Calculated properties

When BiCoO$_{2}$F$_{2}$ [No. 15] is calculated with PBE+U, the formation enthalpy is -1.94 eV per atom.

When PtZrP$_{2}$ (platinum zirconium phosphide) [No. 129] is calculated with SevenNet-0 (machine-learned potential), the formation enthalpy is -0.80 eV per atom.

We ran r2SCAN+rVV10 on ordered CdSe$_{0.875}$Te$_{0.125}$ [No. 12] (remark: doubtful: it includes the strain energy of another functional's geometry) and found that its formation enthalpy is -0.61 eV per atom.

When Ba$_{7}$CaHf$_{8}$O$_{24}$ (barium calcium hafnium oxide) [No. 221] is calculated with PBEsol (remark: doubtful: it includes the strain energy of another functional's geometry), the formation enthalpy is -3.46 eV per atom.

Experiment gives SrTiO3 (Pm-3m) a formation enthalpy of -1672.4 kJ/mol (298 K). We ran LDA on SrTiO$_{3}$ (strontium titanium oxide) [No. 99] and found that its formation enthalpy is -3.60 eV per atom.

We ran PET-MAD-S 1.6+D3(BJ) (machine-learned potential) on YSc$_{2}$GaN$_{4}$ (yttrium scandium gallium nitride) [No. 160] and found that its formation enthalpy is -1.68 eV per atom.

We ran PBE+U on Cs$_{4}$Cu$_{3}$NiF$_{12}$ (cesium copper nickel fluoride) [No. 229] and found that its formation enthalpy is -2.34 eV per atom.

When PtPdNi$_{2}$Ge$_{4}$ (platinum palladium nickel germanide) [No. 6] is calculated with PBEsol, the formation enthalpy is -0.44 eV per atom.

When intermetallic Er$_{2}$Co$_{3}$Ga$_{9}$ [No. 63] is calculated with PBE, the formation enthalpy is -0.47 eV per atom.

When La$_{4}$AgVO$_{8}$ (lanthanum silver vanadium oxide) [No. 65] is calculated with PBE+U, the formation enthalpy is -3.01 eV per atom.

When intermetallic Fe$_{2}$PtPd$_{2}$Ni$_{3}$ [No. 25] is calculated with PET-OMat-S (machine-learned potential), the formation enthalpy is -0.09 eV per atom.

When intermetallic TiTaW$_{2}$Co$_{12}$ [No. 38] is calculated with PBEsol, the formation enthalpy is -0.21 eV per atom.